Simulation summary

1. SbBP2 (space group P-3m1): PBE+D3(BJ) formation energy per atom 0.0 eV per atom
2. Li2FeCoO4 (space group C2/m): DFT (r2SCAN) (remark: doubtful: it includes the strain energy of another functional's geometry) formation energy per atom -1.8 eV per atom
3. CsRbSn2Cl6 (space group P4/mmm): DFT (PBEsol) formation energy per atom -1.5 eV per atom
4. BST50 (space group P4mm): DFT (r2SCAN) formation energy per atom -3.5 eV per atom
5. La2AlLuO6 (space group P3m1): SevenNet-0 (machine-learned potential) formation energy per atom -3.1 eV per atom
6. In2TeSe (space group P3m1): DFT-LDA formation energy per atom -0.4 eV per atom
7. Mg5S2Se2Te (space group I-4m2): PET-OMAD-S+D3(BJ) (machine-learned potential) formation energy per atom -1.2 eV per atom
8. CrNbN2 (space group P-6m2), FM state: DFT (PBE) (remark: doubtful: it includes the strain energy of another functional's geometry) formation energy per atom -0.7 eV per atom